Computed values

* orthorhombic C5H5Br2N (space group Pca2_1), at 3 gigapascals: HSE06+D3(BJ) theoretical minimum direct energy gap 3.349 eV